{"formula": "ruthenium monosilicide", "sg": "Pm-3m, No. 221", "case": "under uniaxial tension along [210], all other stress components relaxed", "xc": "r2SCAN", "remark": "past the first instability in r2SCAN", "distance between the Ru-Ru neighbours that the load stretches most (at 7.5% tensile strain) [Å]": 3.036, "distance between the Ru-Ru neighbours that the load stretches most (at 10% tensile strain) [Å]": 3.084, "distance between the Ru-Ru neighbours that the load stretches most (at 12.5% tensile strain) [Å]": 3.139, "distance between the Ru-Ru neighbours that the load stretches most (at 15% tensile strain) [Å]": 3.199, "distance between the Ru-Ru neighbours that the load stretches most (at 17.5% tensile strain) [Å]": 3.262, "distance between the Ru-Ru neighbours that the load stretches most (at 20% tensile strain) [Å]": 3.322}